{"formula": "amorphous InGaZnO4 of low density (5.53 g/cm³)", "case": "O atom (bonded to 1 In, 1 Ga and 1 Zn at 1.79 to 2.10 Å), defect-free, quenched sample 8", "xc": "LAK on r2SCAN geometries", "remark": "such values missed their lab check; a learned potential made the glass", "quadrupole coupling C_Q of ¹⁷O [MHz]": 3.70}